- GaAlSb2 (P-4m2), K on Al's site, an ordered alloy: r2SCAN+rVV10 (remark: this charge state isn't settled) K–Sb nearest-neighbour bond length for charge 0 2.99 Å, off-centre displacement of the K atom at charge 0 1.34 Å